gas-phase reaction BH2N(C(CH3)(NCH(CH3)2))(CH(CH3)2) → CH3CH(CH3)NC(CH3)NC(CH3)CH3 + BH3; transition-state theory on ωB97M(2)//PBE0-D3(BJ) with Lindemann falloff (remark: the same calculation in ωB97M-V missed its lab check on main-group rates; the saddle lies below the separated products); log10(k$_{max}$ / s⁻¹) at 300 °C in 100 Pa N$_{2}$, with k$_{max}$ an upper bound on the rate constant -3.0
gas-phase reaction Al(iPr-amd)I2 → Al(CH3)I2 + CH3CH(CH3)NC(CH3)NCHCH3, iPr-amd: N,N'-diisopropylacetamidinate; transition-state theory on ωB97M(2)//PBE0-D3(BJ) with Lindemann falloff (remark: the same calculation in ωB97M-V missed its lab check on main-group rates; the saddle lies below the separated products; a bond opens before this saddle, over an unknown barrier); log10(k$_{max}$ / s⁻¹) at 300 °C in 100 Pa N$_{2}$, with k$_{max}$ an upper bound on the rate constant -12.2
gas-phase reaction TiI4 → TiI3 + I; a collision-limit estimate on ωB97M-V//PBE0-D3(BJ) with Lindemann falloff (remark: not checked against measurements; unsure, as CCSD(T) disagrees); log10(k$_{max}$ / s⁻¹) at 300 °C in 100 Pa N$_{2}$, with k$_{max}$ an upper bound on the rate constant -2.7
gas-phase reaction Al(CH3CH(CH2)CH3)I2 → Al(CH3CH(CH2)CH3)I + I; a collision-limit estimate on CCSD(T)//PBE0-D3(BJ) with Lindemann falloff (remark: not checked against measurements); log10(k$_{max}$ / s⁻¹) at 300 °C in 100 Pa N$_{2}$, with k$_{max}$ an upper bound on the rate constant -14.6
gas-phase reaction Ru(cod)(CO)3 → Ru(cod)(CO)2 + CO, cod: 1,5-cyclooctadiene; a collision-limit estimate on PBE0-D3(BJ) with Lindemann falloff (remark: not checked against measurements); log10(k$_{max}$ / s⁻¹) at 300 °C in 100 Pa N$_{2}$, with k$_{max}$ an upper bound on the rate constant 4.5
gas-phase reaction Al(CH3)2F → Al(CH3)2 + F; a collision-limit estimate on CCSD(T)//PBE0-D3(BJ) with Lindemann falloff (remark: not checked against measurements); log10(k$_{max}$ / s⁻¹) at 300 °C in 100 Pa N$_{2}$, with k$_{max}$ an upper bound on the rate constant -44.5
the gas-phase reaction BH2N(C(CH3)(NCH3))(CH3) → CH3NC(CH3)NCH2 + BH3; transition-state theory on PBE0-D3(BJ) with Lindemann falloff (remark: the same calculation in ωB97M-V missed its lab check on main-group rates; the saddle lies below the separated products); log10(k$_{max}$ / s⁻¹) at 300 °C in 100 Pa N$_{2}$, with k$_{max}$ an upper bound on the rate constant -8.8
gas-phase reaction CH3CH2CH2CH2CH3 → CH3CH2CH2 + C2H5; a collision-limit estimate on r2SCAN-D4//PBE0-D3(BJ) with Lindemann falloff (remark: not checked against measurements); log10(k$_{max}$ / s⁻¹) at 300 °C in 100 Pa N$_{2}$, with k$_{max}$ an upper bound on the rate constant -8.8